First-principles data

At the r²SCAN level, TiTcB$_{4}$ (Immm) shows an average volume per atom of 8.4 Å³ per atom.
At the r²SCAN level, LiCu3S8 (C2/m) shows an average volume per atom of 16.6 Å³ per atom.